With r²SCAN on HSE06 geometries, we obtain for Ta on Zr's site next to Y on Zr's site in monoclinic ZrO2 (P21/c) (charge -1, spin 1/2, about C1 symmetry) a net spin on all the O atoms of 0.25 electrons, a net spin on all the Ta atoms of 0.59 electrons, a net spin on all the Y atoms of 0.00 electrons and a net spin on all the Zr atoms of 0.17 electrons.